rutile cell of 8 TiO2 formula units in which 1 Lu and 1 Ta occupy Ti sites, lowest arrangement found, stress-free, space group Cm, the ideal rutile cell's axes a ≤ b by DFT (LDA) (remark: the same calculation in r2SCAN+rVV10 missed its lab check; the cell is polar, so this may be a frozen ferroelectric's response; undoped rutile TiO2 comes out much too soft) -> a-axis soft-mode frequency 42 cm-1, soft-mode frequency along the b axis 42 cm-1, c-axis soft-mode frequency 89 cm-1, soft-mode dielectric strength normalised to the sum over all polar phonons (E ∥ a) 0.16, b-axis soft-mode contribution normalized to the b-axis ionic dielectric constant 0.16, soft-mode share of the c-axis lattice permittivity 0.33
SrTiO3 perovskite (2 Na_Sr + 1 O vacancy per 4 f.u.), lowest arrangement found, stress-free, space group Cm, pseudocubic axes a ≤ b ≤ c by DFT (LDA) (remark: the same calculation in r2SCAN+rVV10 missed its lab check; omits the quantum motion that keeps real SrTiO3 non-polar) -> a-axis soft-mode frequency 129 cm-1, soft-mode frequency along the b axis 197 cm-1, c-axis soft-mode frequency 113 cm-1, soft-mode dielectric strength normalised to the sum over all polar phonons (E ∥ a) 0.13, b-axis soft-mode contribution normalized to the b-axis ionic dielectric constant 0.10, soft-mode share of the c-axis lattice permittivity 0.19
rutile cell of 8 TiO2 formula units in which 1 Al and 1 Ta occupy Ti sites, lowest arrangement found, (110) film at -2% biaxial strain, space group Cm, the ideal rutile cell's axes a ≤ b by DFT (LDA) (remark: the same calculation in r2SCAN+rVV10 missed its lab check; for one orientation of the dopants; the cell is polar, so this may be a frozen ferroelectric's response; r2SCAN+rVV10 missed a lab check of how strain shifts anatase's soft mode; undoped rutile TiO2 comes out much too soft) -> a-axis soft-mode frequency 61 cm-1, soft-mode frequency along the b axis 61 cm-1, c-axis soft-mode frequency 225 cm-1, soft-mode dielectric strength normalised to the sum over all polar phonons (E ∥ a) 0.13, b-axis soft-mode contribution normalized to the b-axis ionic dielectric constant 0.13, soft-mode share of the c-axis lattice permittivity 0.23
rutile TiO2 with 1 Gd for Ti and 1 interstitial H in 8 formula units, lowest arrangement found, stress-free, space group P1, the ideal rutile cell's axes a ≤ b by DFT (LDA) (remark: the same calculation in r2SCAN+rVV10 missed its lab check; the cell is polar, so this may be a frozen ferroelectric's response; undoped rutile TiO2 comes out much too soft) -> a-axis soft-mode frequency 197 cm-1, soft-mode frequency along the b axis 197 cm-1, c-axis soft-mode frequency 111 cm-1, soft-mode dielectric strength normalised to the sum over all polar phonons (E ∥ a) 0.15, b-axis soft-mode contribution normalized to the b-axis ionic dielectric constant 0.19, soft-mode share of the c-axis lattice permittivity 0.30
perovskite polymorph of SrSnO3, (110) film at 0% biaxial strain, space group P-1, pseudocubic axes a ≤ b by DFT (LDA) (remark: the same calculation in r2SCAN+rVV10 missed its lab check; functionals give different space groups; r2SCAN+rVV10 missed a lab check of how strain shifts anatase's soft mode) -> a-axis soft-mode frequency 123 cm-1, soft-mode frequency along the b axis 158 cm-1, c-axis soft-mode frequency 158 cm-1, soft-mode dielectric strength normalised to the sum over all polar phonons (E ∥ a) 0.10, b-axis soft-mode contribution normalized to the b-axis ionic dielectric constant 0.10, soft-mode share of the c-axis lattice permittivity 0.12
rutile-phase TiO2 containing 1 Mg in place of Ti and 1 vacant O site per 8 formula units, lowest arrangement found, (110) film clamped to the lattice of SnO2, space group P1, the ideal rutile cell's axes a ≤ b by DFT-PBEsol (remark: the same calculation in r2SCAN+rVV10 missed its lab check; for one orientation of the dopants; the cell is polar, so this may be a frozen ferroelectric's response; r2SCAN+rVV10 missed a lab check of how strain shifts anatase's soft mode; undoped rutile TiO2 comes out much too soft) -> a-axis soft-mode frequency 54 cm-1, soft-mode frequency along the b axis 54 cm-1, c-axis soft-mode frequency 284 cm-1, soft-mode dielectric strength normalised to the sum over all polar phonons (E ∥ a) 0.14, b-axis soft-mode contribution normalized to the b-axis ionic dielectric constant 0.16, soft-mode share of the c-axis lattice permittivity 0.12
Zr-alloyed anatase TiO2 with 3 Zr on the Ti sublattice per 8 formula units, one quasi-random cell, stress-free, space group P2, the ideal anatase cell's axes a ≤ b by DFT-PBEsol (remark: the same calculation in r2SCAN+rVV10 missed its lab check; the cell is polar, so this may be a frozen ferroelectric's response) -> a-axis soft-mode frequency 38 cm-1, soft-mode frequency along the b axis 38 cm-1, c-axis soft-mode frequency 38 cm-1, soft-mode dielectric strength normalised to the sum over all polar phonons (E ∥ a) 0.41, b-axis soft-mode contribution normalized to the b-axis ionic dielectric constant 0.41, soft-mode share of the c-axis lattice permittivity 0.24
Y-doped anatase TiO2 with 1 Y on the Ti sublattice and 1 H at interstitial sites per 16 f.u., lowest arrangement found, stress-free, space group Pm, the ideal anatase cell's axes a ≤ b by DFT (LDA) (remark: the same calculation in r2SCAN+rVV10 missed its lab check; the cell is polar, so this may be a frozen ferroelectric's response; its symmetry isn't settled) -> a-axis soft-mode frequency 16 cm-1, soft-mode frequency along the b axis 252 cm-1, c-axis soft-mode frequency 286 cm-1, soft-mode dielectric strength normalised to the sum over all polar phonons (E ∥ a) 0.42, b-axis soft-mode contribution normalized to the b-axis ionic dielectric constant 0.35, soft-mode share of the c-axis lattice permittivity 0.11